| Formula | Space group | System | Functional | Remark | Result |
|---|---|---|---|---|---|
| gas-phase ion-pair formation e⁻ + Zn(MeCp) → Zn⁺ + MeCp⁻ + e⁻ | - | - | B2GP-PLYP-D3(BJ)//ωB97X-D3(BJ) | not checked against measurements | E$_{th}$ (thermochemical, 0 K) 8.25 eV |
| electron-induced dipolar dissociation of gaseous TiClBr$_3$ into Cl⁻ and TiBr$_3$⁺ | - | - | CCSD(T)//ωB97X-D3(BJ) | not checked against measurements; some of this molecule's thresholds have a large triples correction | E$_{th}$ (thermochemical, 0 K) 8.99 eV |
| amorphous In$_3$GaZn$_2$O$_8$ capped with amorphous Al$_2$O$_3$ | - | In atom (bonded to 4 O at 2.04 to 2.12 Å; 3.6 Å from the defect's centre; 4.9 Å into the amorphous In3GaZn2O8 from the interface) at an O vacancy with added 2 H (charge +3; spin moment 1 μB; 1.9 Å into the amorphous In3GaZn2O8 from the interface) in a stack | r²SCAN ΔSCF on HSE06 geometries | atoms' shifts narrowly missed their lab check; one small model of the interface; the mean of any spin-split line; includes a wider rearrangement of the stack; the passivant doesn't stay bonded at the defect | In 3d XPS peak shift toward higher binding energy from the average position inside the amorphous In$_3$GaZn$_2$O$_8$ before the defect is introduced 1.14 eV |
| elementary step CH$_3$CC* → CH$_2$CC* + H* on β-Mo$_2$N(001) (Mo/N termination) | - | - | optB88-vdW//rev-vdW-DF2 | not checked against measurements; the program warned about an electronic state | ΔE$_r$ (each adsorbed species calculated separately) -0.35 eV |
| monoclinic Ca$_5$Pd$_2$ | No. 15 | r2SCAN structure, axes b < c < a | PBEsol + Boltzmann transport with a constant relaxation time | the same calculation in r2SCAN missed its lab check on Hall coefficients for a constant mean free path | orientation-averaged normal Hall coefficient at 295 K (low field, negative for n-type conduction) -2.93 ×10⁻¹⁰ m³/C |
| Mo(110) precovered with 0.5 ML O in threefold hollow sites (2×1), with 3.6 Cl/nm² then adsorbed | - | reaction HCl(g) → Cl(surface) + 1/2 H2(g), 1.12 nm² cell | rev-vdW-DF2//r²SCAN+rVV10 | r2SCAN+rVV10 missed its lab check; a rebuilt layer, which a real surface needn't reach | average reaction energy from zero to this coverage -1.57 eV |
| gas-phase reaction Zn(OMe)2 → ZnH(OMe) + HCHO | - | - | PBE0-D3(BJ) | - | absolute wavenumber of the transition state's imaginary normal mode 515 cm⁻¹; breaking C-H bond length in the transition state 1.653 Å; breaking Zn-O bond length in the transition state 2.049 Å; r‡(Zn···H), forming 1.618 Å |
| clean Au(111) single-crystal surface | - | ordered monolayer of the carboxylic acid C19H38O2 (R-COOH → RCOO* + ½ H2, R = octadecyl) | r²SCAN+rVV10 on rev-vdW-DF2 geometries | not checked against measurements; without the herringbone reconstruction; a small difference, which magnifies errors | differential reaction energy per molecule from 3.92 to 4.58 molecules/nm² (negative = favorable) -1.1 eV; differential reaction energy per molecule from 4.58 to 5.49 molecules/nm² (negative = favorable) -2.0 eV |
| interstitial H in amorphous In-Ga-Zn oxide (In:Ga:Zn = 4:1:1) | - | mean over sites | HSE06 | a learned potential made the glass; not checked against measurements; the RPA puts such levels lower in energy | position of the (+1/-1) defect level below the bottom of the conduction band (hydride centres only in the -1 state) -1.12 eV |
| O vacancy near the interface of amorphous Al$_2$O$_3$ on the (001) surface of bixbyite In$_2$O$_3$ | - | 1.9 Å into the amorphous Al2O3 from interface 1, total charge 0, reaction: the O vacancy + H2 → 2 H on its cations | r²SCAN+rVV10 | one path at one site in one model; not checked against measurements | energy of the final state with respect to the neutral site plus free H$_2$ -0.30 eV |
| aniline adsorbed on a free monolayer of h-BN | - | coverage 0.74 per nm², intact | r²SCAN+rVV10 | - | shortest nonbonded distance from C of the adsorbed species to B of the substrate surface 3.24 Å |
| AsH$_3$ on F-terminated monoclinic HfO$_2$(-111), 18.3 F per nm² | - | coverage 0.76 per nm², intact | ωB97M-V//r²SCAN+rVV10 | not checked against measurements; the surface is metastable, as it has a lower form; a bond of the surface opens | adsorbate binding energy E$_b$ (more negative = stronger binding) -0.54 eV |
| Mo substituting for Si at the coincidence interface of tetragonal MoSi2(110) with two sheets of graphene | - | one antisite atom per 0.71 nm², matched at 4:13 surface cells, rotated by 13.9°, graphene strained by 2.1% and 1.8% | RPBE+D4 | not checked against measurements; an idealized interface, with no sites tried inside the graphene; the antisite atom relaxes over 1 Å off that site | impurity segregation energy at the most favourable site with respect to a substitutional lattice site in bulk MoSi$_2$ (negative = exothermic) -3.30 eV |
| amorphous Si2N2O | - | reaction Si-N + HBr → Si-Br + H-N of one molecule with one Si-N bond, at one 1.78 Å bond picked as typical, with the attacked Si bonded to 1 O and 3 N, and the leaving N to 3 Si at angles of 123° and 123° to the bond | r²SCAN on r²SCAN+rVV10 geometries | the same calculation in r2SCAN+rVV10 missed its lab check on reaction energies; a learned potential made the glass; the molecule splits at another bond first; the attacked bond doesn't fully break | ΔE$_r$ with respect to the isolated gas molecule and the empty glass host (exothermic if < 0) 2.32 eV |
| reaction Al(CH3CH(CH2)CH3)3I* + Cu* → Al(CH3CH(CH2)CH3)2I* + Cu(CH3CH(CH2)CH3)* on Al-terminated θ-CuAl2(001) | - | - | harmonic transition-state theory on optB88-vdW//rev-vdW-DF2 | the same calculation in rev-vdW-DF2 missed its lab check on barriers; the surface itself rearranges; the saddle is only one stage's, and another may be higher; DFT didn't follow the whole path; the saddle is mainly another motion than the bond's breaking | log10 of the forward rate coefficient in s⁻¹ per surface site at 200 °C, for unit coverages of the reactants 6.7; log10 of the forward rate coefficient in s⁻¹ per surface site at 300 °C, for unit coverages of the reactants 7.7; log10 of the forward rate coefficient in s⁻¹ per surface site at 400 °C, for unit coverages of the reactants 8.5 |
| the reaction CO* → C* + O* on Si-terminated tetragonal MoSi2(112) | - | - | RPBE//rev-vdW-DF2 | not checked against measurements; the surface itself rearranges | ΔE$_r$ (each adsorbed species calculated separately) -0.28 eV |
| wurtzite Al0.75Sc0.25N with Zn on 8.33% of the cation sites and Zr on 8.33% of the cation sites | - | stress-free, one quasi-random Al28Sc12Zr4Zn4N48 cell | r²SCAN+rVV10 | - | mean Born effective charge of zinc at right angles to the c axis 1.90 e; mean Z*$_{33}$ of Zn (3 ∥ c) 1.99 e; mean Born effective charge of nitrogen at right angles to the c axis -2.79 e; mean Z*$_{33}$ of N (3 ∥ c) -2.98 e |
| an interstitial O2 molecule in amorphous InGaZnO4 of low density (5.24 g/cm³) | - | at a site beside a void where it rests at charge 0 as a triplet O2 molecule, with O bonded to no metal, and O bonded to Zn at 2.40 Å | HSE06 (relaxed in HSE06) | a learned potential made the glass; not checked against measurements, and a related check on crystals missed; one site in one model | effective Hubbard correlation energy U of the defect 0.39 eV |
| amorphous SiO2 with 4.1 OH per nm² | - | reaction Mo(CO)6 → Mo(CO)5* + CO at a full inhibitor layer of (dimethylamino)trimethylsilane (bound by SiMe3(NMe2) + H* → SiC3H9* + C2H7N; 2.8 per nm²), 1.45 nm² cell | optB88-vdW//r²SCAN+rVV10 | not checked against measurements; one patch of a glass that a learned potential made; the slab has a lower form | transition-state energy relative to the separated reactants 1.37 eV; activation barrier from the adsorbed state 2.10 eV; ΔE$_{TS}$ = E$_{TS}$(with inhibitor) − E$_{TS}$(without inhibitor), best site on each surface 1.23 eV; reaction energy from the separated reactants to the adsorbed products 0.90 eV; overall reaction energy, separated reactants to separated products 0.91 eV |
| gas-phase reaction [La(SH)3]2 → 2 La(SH)3 | - | - | ωB97M(2)//PBE0-D3(BJ) | not checked against measurements | reaction enthalpy for dissociation at 298 K 283.7 kJ mol⁻¹ |
| the gas-phase dissociation MoO2Cl2(py) → MoO2Cl(py) + Cl | - | py: pyridine | ωB97M-V//ωB97X-D3(BJ) | not checked against measurements | bond strength (BDE, 0 K) 3.16 eV |
| gaseous Re(NH2) | - | name: amidorhenium | ωB97M-V//ωB97X-D3(BJ) | - | cation energy change on optimisation from the neutral molecule's geometry -0.04 eV |
| gas-phase reaction NbCl5(NMe3) → NbCl5 + NMe3 | - | - | ωB97M(2)//PBE0-D3(BJ) | not checked against measurements | bond dissociation energy at 298 K (as an enthalpy) 100.5 kJ mol⁻¹ |
| Cu at the (10-13)[1-210] symmetric tilt grain boundary in hcp Ru | - | one solute atom per 0.67 nm² | RPBE | only its sign in r2SCAN was checked against measurements | free-surface minus interface segregation energy per solute atom (Rice-Wang, negative = embrittling), with the solute at its as-cleaved surface site -0.64 eV |